Calculated properties

formula & space group & theory & remark & result \\
\hline
tetragonal In$_{2}$AlGaSe$_{4}$ & I$\bar{4}$2m & WC & without LO-TO splitting & highest phonon wavenumber at q = 0 (without LO–TO splitting) 389 1/cm \\
tetragonal YSbO$_{2}$F$_{2}$ & P$\bar{4}$m2 & mBJ & - & onset energy of strong light absorption (abs. coeff. 10/μm) 3.855 eV; 589 nm reflectivity 13.18 %; RI at 589 nm 2.140; extinction coefficient at 589 nm 0.000; RI at 193 nm 2.086; extinction coefficient at 193 nm 0.369 \\